Ag2Ga2TeS3 (C2) by DFT-r2SCAN => electron effective mass at 20° from the normal to the bc plane 0.15 mₑ, electron effective mass along b 0.17 mₑ, effective electron mass at 20° to the c direction 0.18 mₑ
PdB2O4 (I-42d) by DFT-r2SCAN => me* (∥ ab) 0.96 mₑ, c-axis electron effective mass 4.4 mₑ
C18H22N4O6 (P-1) by r²SCAN+rVV10 => me* at 6° from b 1.1 mₑ, electron effective mass at 6° from the normal to the bc plane 7.5 mₑ
BeLuNaSe3 (Cmcm) by DFT-r2SCAN => electron effective mass me* along the a direction 0.28 mₑ, electron effective mass along b 0.92 mₑ, c-axis electron effective mass 1.0 mₑ
RbK3O8 (I4/mmm) by DFT-r2SCAN => me* (∥ ab) 4.5 mₑ, c-axis electron effective mass 29 mₑ
SnY2Se4 (C2/m) by r²SCAN+rVV10 => electron effective mass at 13° from the normal to the bc plane 0.40 mₑ, electron effective mass along b 0.48 mₑ, effective electron mass at 13° to the c direction 0.70 mₑ
CoRbBr4 (I4_1/amd) by r²SCAN+U+rVV10 => me* (∥ ab) 30 mₑ, c-axis electron effective mass 9.7 mₑ
SnNiF6 (C2/m) by r²SCAN+U => electron effective mass along b 0.56 mₑ, electron effective mass perpendicular to that direction 0.62 mₑ
C4H2O3 (P2_12_12_1) by r²SCAN+rVV10 => electron effective mass me* along the a direction 4.5 mₑ, electron effective mass along b 5.2 mₑ, c-axis electron effective mass 16 mₑ
MoTaMnO6 (P4_2nm) by r²SCAN+U => me* (∥ ab) 2.0 mₑ
SnThLi2Se4 (P2/m) by r²SCAN+rVV10 => electron effective mass at 3° from [101] 0.54 mₑ, electron effective mass along b 0.62 mₑ, electron effective mass at 2° from [10−1] 5.0 mₑ
HgBiCsBr6 (P312) by r²SCAN+rVV10 => me* (∥ ab) 1.0 mₑ, c-axis electron effective mass 0.98 mₑ
LuCsP2S6 (P-1) by r²SCAN+rVV10 => effective electron mass at 17° to the ab-plane normal 0.36 mₑ, electron effective mass at 8° from the normal to the bc plane 3.7 mₑ, me* at 16° from b 4.7 mₑ
Li2BaBr4 (I-42d) by r²SCAN+rVV10 => me* (∥ ab) 0.39 mₑ, c-axis electron effective mass 0.38 mₑ
InTlP2Se6 (P-1) by r²SCAN+rVV10 => effective electron mass at 15° to the ab-plane normal 0.52 mₑ, electron effective mass at 15° from [1−10] 0.66 mₑ, electron effective mass at 8° from [110] 0.95 mₑ
FeLuCsO3 (Cmcm) by r²SCAN+U => electron effective mass along b 0.84 mₑ, c-axis electron effective mass 0.88 mₑ, electron effective mass me* along the a direction 1.1 mₑ
C5H8AgBrN2 (C2/m) by r²SCAN+rVV10 => effective electron mass at 2° to the c direction 1.3 mₑ, electron effective mass along b 2.3 mₑ, electron effective mass at 2° from the normal to the bc plane 20 mₑ
K2PtC4N4Br2 (P2_1/c) by DFT-r2SCAN => electron effective mass along b 0.86 mₑ, effective electron mass at 3° to the c direction 3.4 mₑ, electron effective mass at 3° from the normal to the bc plane 8.2 mₑ
Tl2CuMnCl6 (I4/m) by r²SCAN+U => me* (∥ ab) 0.64 mₑ, c-axis electron effective mass 41 mₑ
GaAgS2 (Pmn2_1) by DFT-r2SCAN => electron effective mass me* along the a direction 0.11 mₑ, c-axis electron effective mass 0.18 mₑ, electron effective mass along b 0.20 mₑ
SnAg2CaS4 (I-42m) by r²SCAN+rVV10 => me* (∥ ab) 0.29 mₑ, c-axis electron effective mass 0.26 mₑ
MnTl5Cl8 (Cmmm) by r²SCAN+U+rVV10 => electron effective mass along b 17 mₑ, electron effective mass me* along the a direction 27 mₑ
MgCaBaCl6 (P-31c) by r²SCAN+rVV10 => me* (∥ ab) 0.71 mₑ, c-axis electron effective mass 0.81 mₑ
RuFeSr4O8 (Cmmm) by r²SCAN+U => c-axis electron effective mass 0.81 mₑ